First-principles data

hexagonal Hf5ZnSb3 in P6_3/mcm, no. 193, structure optimized with r2SCAN | LAK + Boltzmann transport with a constant mean free path (remark: not checked against measurements) | orbital contribution to the transverse MR ratio (3-axis avg., B·λ = 100 T·nm): 4.6 % | orbital contribution to the transverse MR ratio (3-axis avg., B·λ = 1000 T·nm): 67 % | longitudinal Lorentz-force magnetoresistance Δρ/ρ_0 (three-axis mean, B × mean free path = 100 T nm): 2.5 % | longitudinal Lorentz-force magnetoresistance Δρ/ρ_0 (three-axis mean, B × mean free path = 1000 T nm): 29 %
zincblende BP, Cu at an interstitial site (Cu_{i}) | HSE06 (remark: a lower state may be missing; this method missed its lab check) | q_max (stable charge states): 1 e | lowest value of q among the stable charge states: 0.00 e
polar orthorhombic (Pca21) Hf0.5Zr0.5O2 with Ti on 18.8% of the cation sites, stress-free, one quasi-random Hf13Zr13Ti6O64 cell, lowest unconstrained path found for polarization reversal in 32 formula units | PBEsol (remark: not checked against measurements) | polarization switching barrier: 25.2 meV per formula unit
a-InGaZnO4 model prepared by cooling at 3 K/ps, O atom (bonded to 2 In and 1 Zn; 3.92 Å from the defect) at an O vacancy holding one H (charge -1; as H on metal; the missing O was bonded to 2 In and 1 Zn; nearest metals Zn at 1.4 Å, Ga at 1.5 Å, In at 2.4 Å, Zn at 2.9 Å and Zn at 3.5 Å) | r2SCAN (remark: such values missed their lab check; a learned potential made the glass; metals trap two of the electrons, and in HSE06 such forms are almost never as stable as charge +1) | ¹⁷O C_Q: 4.58 MHz | electric-field-gradient (EFG) asymmetry η: 0.28
transition state of the gas-phase oxidative addition Rh(acac)(CO) + CH3CH2I → Rh(C2H5)(acac)I(CO), singlet path; acac: acetylacetonate | ωB97X-D3(BJ) | length of the breaking C–I bond: 2.39 angstrom | Mayer bond order (MBO) of the C–I bond being broken: 0.67 | forming Rh–C bond length: 2.44 angstrom | Mayer bond order (MBO) of the Rh–C bond being formed: 0.36 | forming Rh–I bond length: 2.59 angstrom | Mayer bond order (MBO) of the Rh–I bond being formed: 0.72
Si, Zn at an interstitial site (Zn_{i}), charge +1, spin 1/2, about Td symmetry, nucleus: Zn with 10 Si at 2.47 to 2.77 Å, part of the defect and with the most spin | r²SCAN on HSE06 geometries (remark: probably depends on the cell's size) | zinc-67 nuclear quadrupole coupling constant (NQCC): 0.00 MHz | local spin population from Voronoi analysis: 0.182 electrons
a shorted capacitor of polar (Pca21) Hf0.5Zr0.5O2 (111) between Ru(0001) electrodes, 6 cation planes thick, ordered alloy, hcp Ru strained to fit the film, abrupt single-domain model, polarization counted from cubic fluorite, polarized from bottom to top, with one added H atom just above cation plane 1 from the bottom (by its place in the cubic fluorite), one per 45 Å², neutral cell | LDA on r²SCAN+rVV10 geometries (remark: not checked against measurements) | formation energy of the added H (relative to H2 at 0 K, uncorrected): 0.25 eV
Ti(N(CH3)2)2(NH2)Cp adsorbed on N/Ti-terminated TiN(100) | RPBE//rev-vdW-DF2 (remark: the same calculation in rev-vdW-DF2 missed its lab check; some starts fell apart, so it may be short-lived) | E_form using solid Ti and CH4, NH3 and H2 gases as references: 10.07 eV
NiSi2, B step (close-packed, with a triangular microfacet) on the (111) surface, fluorite structure, unreconstructed, terrace ending in a whole Si-Ni-Si layer, one layer high, from the vicinal (221) surface with terraces 11.0 Å wide, third lowest-energy edge termination in PBEsol at midway chemical potentials, whose least coordinated atom is Si with 4 neighbours, with 1 more Si atom per period than the crystal and its terraces would have | PBEsol (remark: such dipoles came out smaller than the few measured ones) | step dipole per period along the edge (positive values lower the work function): -0.343 D
non-crystalline SiO2 with 4.1 surface OH groups per square nanometer, reaction O-H* + HfCpCl3 → O-Hf(C5H5)Cl2* + HCl (HfCpCl3 = trichloro(cyclopentadienyl)hafnium) at a full inhibitor layer of (dimethylamino)trimethylsilane (bound by SiMe3(NMe2) + H* → SiC3H9* + C2H7N; 2.8 per nm²), 1.45 nm² supercell, gas pressure 10 Pa | transition-state theory on optB88-vdW//r²SCAN+rVV10 (remark: not checked against measurements; one patch of a glass that a learned potential made; the slab has a lower form; with estimated vibrations) | log10 of the site-normalized net reaction rate in s⁻¹ at 150 °C, with competing channels neglected: -18.7 | log10 of the site-normalized net reaction rate in s⁻¹ at 250 °C, with competing channels neglected: -15.6 | log10 of the site-normalized net reaction rate in s⁻¹ at 350 °C, with competing channels neglected: -13.5
alpha′-Ag3In in Pm-3m, r2SCAN structure | HSE06 | ballistic conductance per unit area across the (001) plane: 0.783 ×10¹⁵ S/m² | ballistic conductance per unit area across the (110) plane: 0.839 ×10¹⁵ S/m² | ballistic conductance per unit area across the (111) plane: 0.826 ×10¹⁵ S/m²
reaction CH2C(C)C(CH2)CH2* + O* → CH2C(C)C(CH)CH2* + OH* on the Ru(10-15) surface | harmonic transition-state theory on optB88-vdW//rev-vdW-DF2 (remark: the same calculation in rev-vdW-DF2 missed its lab check on barriers) | base-10 logarithm of the per-site forward rate constant in s⁻¹ at 200 °C and unit coverages: -5.0 | base-10 logarithm of the per-site forward rate constant in s⁻¹ at 300 °C and unit coverages: -1.9 | base-10 logarithm of the per-site forward rate constant in s⁻¹ at 400 °C and unit coverages: 0.3 | lg(k_rev/s⁻¹) at 300 °C, site-normalised, unit coverages: -0.6